DFT results

ωB97M-V/SMD//B3LYP-D4 gives H3O⁺-mediated Si–N hydrolysis in the SiN_x cluster model Si(NH2)2F-NHSiH3 in aqueous acid (with 6 extra explicit water molecules and 1 M etchant, via an associative route) (remark: this method missed its lab check) an electronic energy of the sixth intermediate relative to the separated reactants (adduct) of -184.1 kJ/mol, an electronic energy of the seventh transition state relative to the separated reactants (Si-N breaks) of -150.4 kJ/mol and an electronic energy of the product complex relative to the separated reactants of -179.1 kJ/mol.